Simulation summary

formula  space group  case  method  remark  result
GaAl2PAs2  Immm  (100) surface, 3.6 Å film  vdW-DF-cx  -  ionization potential 4.7 eV
In7AlPAs7  Pmm2  neutral As vacancy (site 2 of 7), 32-atom cell, from the pure elements  MACE-MPA-0 (machine-learned potential)  -  formation energy 1.9 eV
H2CoO2  P-3m1  sheet, 4 layers  r²SCAN+rVV10  -  height between the outermost atoms 17.65 Å; mean spacing of the layers 4.538 Å
Ag2CuAsO4  P1  Cl_O (site 3 of 4), 1 in 16  DFT-PBEsol  -  theoretical widest gap near the Fermi level 0.520 eV; theoretical gap between filled and empty levels 0.000 eV
Ba2In5Al3  P-4m2  neutral Al vacancy (5-fold site), 30-atom cell  DFT-r2SCAN  -  density of states within about 0.4 eV of the Fermi level 0.329 states/eV per atom
Pb3Sn2S3Se2  Cm  -  DFT-PBEsol  -  volume 26 Å³/atom
BaCuSi (1 0 0) surface  P4/nmm  8.3 Å film  DFT-r2SCAN  -  mean distance to the nearest neighbour 2.619 Å; distance between the film's outermost nuclei 6.562 Å; shortest distance between two atoms 2.247 Å
Ir2NiCu2Al3  Cmm2  neutral H_i, 32-atom cell  DFT-r2SCAN  -  largest shift of a host atom 0.095 Å
K2CuO2  I4/mmm  -  SevenNet-0 (machine-learned potential)  -  elastic constant C44 8.88 GPa; Poisson's ratio (Hill average) 0.315; longitudinal speed of sound in a polycrystal 4.131 km/s; transverse speed of sound in a polycrystal 2.148 km/s; elastic Debye temperature 262.1 K
HgZn2SSe2  Pm  Al_Zn (site 2 of 4), 1 in 8  DFT-HSE06  doubtful: it includes the strain energy of another functional's geometry  substitution energy 0.7 eV
Al2BP3  Imm2  -  DFT (LDA)  doubtful: it includes the strain energy of another functional's geometry  formation energy -0.4 eV/atom
PdTl2Cl6  Fm-3m  -  HSE03  -  electron effective mass 0.72 m_e
Hf4NbN5  I4/m  neutral Hf vacancy, 30-atom cell  DFT-PBEsol  -  density of states within about 0.4 eV of the Fermi level 0.287 states/eV per atom
Co3Cu2Al2  R3m  -  DFT-r2SCAN  -  volume 12 Å³/atom
Sr2Mg2SiGe  P4mm  neutral N interstitial, 24-atom cell  DFT-HSE06  -  density of states within about 0.4 eV of the Fermi level 0.211 states/eV per atom
Hf5CN4 (1 0 0) surface  C2/m  13.9 Å film  DFT-r2SCAN  -  surface energy 2.6 J/m2
Na4NpO5  I4/m  neutral O vacancy (5-fold site), 30-atom cell  DFT-PBEsol  -  theoretical widest gap near the Fermi level 1.539 eV; theoretical gap between filled and empty levels 0.000 eV
W3Mo2  R-3m  -  DFT (LDA)  -  theoretical band gap 0.0 eV
rock-salt GaTe  Fm-3m  Au substituting for Ga, 1 in 16  r²SCAN+SOC  -  density of states within about 0.4 eV of the Fermi level 0.362 states/eV per atom
Mg3Y3Ir2Zn  P31m  La_Y, 1 in 9  DFT-PBEsol  -  density of states within about 0.4 eV of the Fermi level 0.635 states/eV per atom
WMoSi2  P4mm  neutral Mo-on-W antisite, 32-atom cell  rev-vdW-DF2  -  density of states within about 0.4 eV of the Fermi level 0.336 states/eV per atom
Ag2Ga2S3O  C2  -  DFT-PBEsol  -  theoretical band gap 0.6 eV
Pb2FeTaO6  I4/m  (100) surface, 11.2 Å film  DFT-r2SCAN  not the ground state  ionization potential 5.5 eV
Sc3Rh2In3  P-62m  -  DFT-PBEsol  -  formation energy -0.7 eV/atom
La7Bi3N2  I4/mmm  neutral Va_La (site 3 of 3), 24-atom cell  N12  -  density of states within about 0.4 eV of the Fermi level 0.969 states/eV per atom
ordered InP0.375As0.625  P3m1  Al_In (site 3 of 8), 1 in 24  r²SCAN+D4  doubtful: it includes the strain energy of another functional's geometry  substitution energy -0.5 eV
HfGa2  Cmmm  neutral Hf_Ga (site 3 of 3), 36-atom cell  DFT-PBEsol  -  density of states within about 0.4 eV of the Fermi level 0.403 states/eV per atom
Hf3RhCo2  P4/mmm  -  DFT-r2SCAN  -  lattice constant a 3.209 Å; lattice constant c 9.547 Å; density 12.78 g/cm³; mean distance to the nearest neighbour 2.756 Å; shortest distance between two atoms 2.740 Å
Y3Zr3TaN8  R-3m  neutral Va_Zr, 30-atom cell  DFT-r2SCAN  -  mean outward shift of the defect site's first shell of neighbours 0.141 Å; largest shift of a host atom 0.218 Å
Ti4Rh5Al  P4/mmm  -  PET-OMAD-S (machine-learned potential)  without LO-TO splitting  highest zone-center phonon 348 cm-1
UCu2P2 (11-20) surface  P-3m1  7.7 Å film  DFT-PBEsol  -  work function 3.8 eV
Sc4C2F3  P-3m1  -  BEEF-vdW  -  theoretical band gap 0.0 eV